Simulation summary

* EtOH adsorbed on α-cristobalite SiO2(101) with 4.9 Si-H per nm², molecular adsorbate, areal density 0.61 nm⁻²: HSE06-D3//r2SCAN+rVV10 (remark: not checked against measurements) energy of adsorption, negative when adsorption is favorable -0.33 eV